DFT results

formula  system  theory  remark  result
initially clean TiN(100) after adsorption of 2.8 F atoms per nm²  reaction HF(g) → F(surface) + 1/2 H2(g), lateral cell area of 0.71 nm²  rev-vdW-DF2//r2SCAN+rVV10  not checked against measurements  mean differential reaction energy over the range from zero to this coverage -1.57 eV
structurally rearranged, initially clean (001) face of monoclinic HfO2 that has adsorbed 2.8 HBr molecules per square nanometer  reaction HBr(g) → HBr(surface, split or whole), lateral cell area of 1.05 nm²  RPBE//r2SCAN+rVV10  not checked against measurements  mean differential reaction energy over the range from zero to this coverage -1.17 eV; incremental reaction energy, averaged from 0.9 per nm² up to this coverage -0.80 eV
rearranged form of bare β-Ga2O3(010), after replacing 0.7 O per nm² by 2 F each  reaction O(surface) + 2 HF(g) → 2 F(surface) + H2O(g), 1.37 nm² cell  r2SCAN+rVV10  not checked against measurements; a rebuilt layer, which a real surface needn't reach  mean differential reaction energy over the range from zero to this coverage -2.51 eV
initially bare Ru(10-10), after adsorbing 26.2 O per nm²  reaction 1/2 O2(g) → O(surface), 0.92 nm² cell  r2SCAN+rVV10  this method missed its lab check; a rebuilt layer, which a real surface needn't reach; r2SCAN+rVV10's magnetism here may be an artefact  mean differential reaction energy over the range from zero to this coverage -1.88 eV; incremental reaction energy, averaged from 17.4 per nm² up to this coverage -1.35 eV
Al(110) slab, initially bare, with O surface coverage of 2.2 atoms per square nanometre  reaction H2O(g) → O(surface) + H2(g), lateral cell area of 0.90 nm²  rev-vdW-DF2//r2SCAN+rVV10  r2SCAN+rVV10 missed its lab check  mean differential reaction energy over the range from zero to this coverage -1.75 eV
rearranged form of α-cristobalite SiO2(101) with NH2, after replacing 4.9 NH2 per nm² by Cl  reaction NH2(surface) + HCl(g) → Cl(surface) + NH3(g), lateral cell area of 1.63 nm²  HSE06//r2SCAN+rVV10  not checked against measurements; the surface is metastable, as it has a lower form  mean differential reaction energy over the range from zero to this coverage -0.27 eV; incremental reaction energy, averaged from 3.7 per nm² up to this coverage -0.23 eV
initially bare bixbyite In2O3(111), after replacing 6.8 O per nm² by S  reaction O(surface) + H2S(g) → S(surface) + H2O(g), 1.78 nm² cell  RPBE//r2SCAN+rVV10  not checked against measurements  mean differential reaction energy over the range from zero to this coverage -0.69 eV; incremental reaction energy, averaged from 5.1 per nm² up to this coverage -0.20 eV
silicon (111) surface, fully chlorine-terminated with one Cl per top Si atom, after adsorbing 1.7 Cl per nm²  reaction HCl(g) → Cl(surface) + 1/2 H2(g), lateral cell area of 1.15 nm²  r2SCAN+rVV10  this method missed its lab check on metals; a rebuilt layer, which a real surface needn't reach  mean differential reaction energy over the range from zero to this coverage 0.52 eV
hydroxylated MgO(111) with 13.1 bridging OH/nm², plus 4.4 adsorbed HF/nm²  reaction HF(g) → HF(surface, split or whole), lateral cell area of 0.92 nm²  RPBE//r2SCAN+rVV10  not checked against measurements; a rebuilt layer, which a real surface needn't reach  mean differential reaction energy over the range from zero to this coverage -1.28 eV; incremental reaction energy, averaged from 2.2 per nm² up to this coverage -1.28 eV
β-Si3N4 (10-10) facet modified from the bare state by swapping out 2 N for 3 O at a coverage of 1.5 swaps per nm²  reaction 2 N(surface) + 3 H2O(g) → 3 O(surface) + 2 NH3(g), lateral cell area of 1.32 nm²  HSE06//r2SCAN+rVV10  not checked against measurements; a rebuilt layer, which a real surface needn't reach  mean differential reaction energy over the range from zero to this coverage -7.14 eV; incremental reaction energy, averaged from 0.8 per nm² up to this coverage -7.30 eV
bare buckled-dimer Ge(100), p(2×2) cell, following fluorine adsorption to 3.1 × 10¹⁴ cm⁻²  reaction F(g) → F(surface), lateral cell area of 1.28 nm²  rev-vdW-DF2//r2SCAN+rVV10  r2SCAN+rVV10 missed its lab check on metals  mean differential reaction energy over the range from zero to this coverage -4.68 eV
monolayer MoS2, after adsorbing 5.7 O per nm²  reaction 1/2 O2(g) → O(surface), 1.40 nm² cell  RPBE//r2SCAN+rVV10  not checked against measurements; a rebuilt layer, which a real surface needn't reach  mean differential reaction energy over the range from zero to this coverage -0.76 eV; incremental reaction energy, averaged from 2.9 per nm² up to this coverage -1.28 eV
initially bare α-Al2O3(0001) with 2.9 × 10¹⁴ O atoms/cm² each replaced by 2 Cl  reaction O(surface) + Cl2(g) → 2 Cl(surface) + 1/2 O2(g), lateral cell area of 1.37 nm²  r2SCAN+rVV10  not checked against measurements  mean differential reaction energy over the range from zero to this coverage -0.93 eV
Cu(111) slab, initially bare, with O surface coverage of 27.3 atoms per square nanometre  reaction O(g) → O(surface), lateral cell area of 0.66 nm²  r2SCAN+rVV10  this method missed its lab check; a rebuilt layer, which a real surface needn't reach  mean differential reaction energy over the range from zero to this coverage -4.33 eV
hydroxylated wurtzite ZnO(0001), with 5.6 bridging OH per nm², after replacing 3.7 OH per nm² by Br  reaction OH(surface) + 1/2 Br2(g) → Br(surface) + 1/2 O2(g) + 1/2 H2(g), 1.08 nm² cell  RPBE//r2SCAN+rVV10  not checked against measurements; the polar slab has an unscreened field  mean differential reaction energy over the range from zero to this coverage 0.70 eV
initially bare RuAl(110), after adsorbing 23.9 O per nm²  reaction H2O(g) → O(surface) + H2(g), 1.00 nm² cell  rev-vdW-DF2//r2SCAN+rVV10  r2SCAN+rVV10 missed its lab check; a rebuilt layer, which a real surface needn't reach; r2SCAN+rVV10's magnetism here may be an artefact  mean differential reaction energy over the range from zero to this coverage -1.37 eV